Simulation summary

When cubic TlNaCs2H6 (Fm-3m, no. 225) is calculated with r²SCAN, the density is 4.68 g/cm³, the energy above competing phases is 116 meV/atom and the cohesive energy is 1.90 eV/atom.
We ran rev-vdW-DF2 on orthorhombic GeH2F2 (Fmm2, no. 42) and found that its density is 2.82 g/cm³ and its energy above competing phases is 93 meV/atom.
When rhombohedral Bi2SeS2 (R3m, no. 160) is calculated with r2SCAN+D4, the density is 6.83 g/cm³ and the energy above competing phases is 16 meV/atom.
We ran r2SCAN+rVV10 on orthorhombic ZnBa2As2 (Ibam, no. 72) and found that its density is 5.39 g/cm³ and its cohesive energy is 3.62 eV/atom.
When RhSn (P213) is calculated with PBE, the density is 10.45 g/cm³, the energy above competing phases is 12 meV/atom, the cohesive energy is 4.89 eV/atom and the states at Fermi level is 0.24 per eV per atom.
When monoclinic Nb2MnO7 (C2/c, no. 15) is calculated with r²SCAN, the density is 5.32 g/cm³, the energy above competing phases is 50 meV/atom and the cohesive energy is 6.17 eV/atom.
We ran PBE on orthorhombic CuYS2 (Pnma, no. 62) and found that its density is 4.30 g/cm³, its energy above competing phases is -7 meV/atom and its cohesive energy is 4.86 eV/atom.
We ran PBE on tetragonal NaSiB (P4/nmm, no. 129) and found that its density is 2.00 g/cm³, its energy above competing phases is 365 meV/atom, its cohesive energy is 3.63 eV/atom and its states at Fermi level is 0.18 per eV per atom.
We ran r²SCAN on Ni8B (Fm-3m) and found that its density is 8.63 g/cm³, its cohesive energy is 4.78 eV/atom and its states at Fermi level is 1.278 per eV per atom.
We ran PBE on hexagonal La2Sr3Sb3 (P6_3/mcm, no. 193) and found that its density is 5.33 g/cm³, its energy above competing phases is 45 meV/atom, its cohesive energy is 3.64 eV/atom and its states at Fermi level is 0.97 per eV per atom.
We ran r2SCAN+rVV10 on LaTeCl (P4/nmm) and found that its density is 5.89 g/cm³, its energy above competing phases is -40 meV/atom and its cohesive energy is 5.05 eV/atom.
We ran r2SCAN+rVV10 on orthorhombic ScMgCsTeSe2 (Cmcm, no. 63) and found that its density is 4.25 g/cm³, its energy above competing phases is 86 meV/atom and its cohesive energy is 4.00 eV/atom.
We ran r2SCAN+rVV10 on rutile TiO2 (P42/mnm) and found that its density is 4.28 g/cm³, its energy above competing phases is 9 meV/atom and its cohesive energy is 6.91 eV/atom. Experimentally, TiO2 (P42/mnm) has a density of 4.2 g/cm³ (rutile, specific gravity) and a cohesive energy of 6.6 eV per atom (rutile).
We ran r2SCAN+rVV10 on monoclinic Ag3Cs2F6 (C2/m, no. 12) and found that its density is 5.88 g/cm³, its cohesive energy is 3.39 eV/atom and its states at Fermi level is 0.097 per eV per atom.
When ReOs6 (Pnma) is calculated with r²SCAN, the density is 22.34 g/cm³, the energy above competing phases is 2 meV/atom, the cohesive energy is 8.09 eV/atom and the states at Fermi level is 0.54 per eV per atom.
We ran HSE06 on orthorhombic LaLiGe (Pnma, no. 62) and found that its density is 5.22 g/cm³ and its energy above competing phases is 7 meV/atom.